First-principles data

When Ba2CuO3 [Immm] is calculated with r2SCAN+U, the lowest optical vibration at Γ is 89 cm⁻¹. We ran r2SCAN+rVV10 on MgHg4S5 [I-4m2] and found that its lowest optical vibration at Γ is 15 cm⁻¹, its highest vibration at Γ, with the longitudinal shift is 368 cm⁻¹ and its mean frequency of the polar vibrations is 118 cm⁻¹. We ran r²SCAN on GdB3O6 [C2/c] and found that its lowest optical vibration at Γ is 99 cm⁻¹. We ran r2SCAN+rVV10 on Sr2PaP3 [C2/m] and found that its lowest optical vibration at Γ is 42 cm⁻¹, its highest vibration at Γ, with the longitudinal shift is 321 cm⁻¹ and its mean frequency of the polar vibrations is 59 cm⁻¹. We ran r²SCAN on Zn(OH)2·H2O [P1] and found that its lowest optical vibration at Γ is 79 cm⁻¹, its highest vibration at Γ, with the longitudinal shift is 3693 cm⁻¹ and its mean frequency of the polar vibrations is 181 cm⁻¹. When MgSb2Se2S2 [P63mc] is calculated with r2SCAN+rVV10, the lowest optical vibration at Γ is 16 cm⁻¹, the highest vibration at Γ, with the longitudinal shift is 324 cm⁻¹ and the mean frequency of the polar vibrations is 82 cm⁻¹. When Ge3SiS8 [P21/m] is calculated with r2SCAN+rVV10 (remark: relaxed again to a c axis 7% longer than its try's), the lowest optical vibration at Γ is 27 cm⁻¹. We ran r2SCAN+U on TiVO4 [I41md] and found that its lowest optical vibration at Γ is -38 cm⁻¹. When Na2CuTiO4 [P-1] is calculated with r²SCAN, the lowest optical vibration at Γ is 115 cm⁻¹. When KTiO(NO3)3 [P21] is calculated with r2SCAN+rVV10, the lowest optical vibration at Γ is 40 cm⁻¹ and the highest vibration at Γ, with the longitudinal shift is 1635 cm⁻¹. When SrB2O4 [P63/mcm] is calculated with r2SCAN+rVV10, the lowest optical vibration at Γ is -71 cm⁻¹ and the highest vibration at Γ, with the longitudinal shift is 1604 cm⁻¹. We ran r2SCAN+D4 on LuHfIr6Te4 [P-3m1] and found that its lowest optical vibration at Γ is -25 cm⁻¹ and its highest vibration at Γ, without the longitudinal shift is 215 cm⁻¹.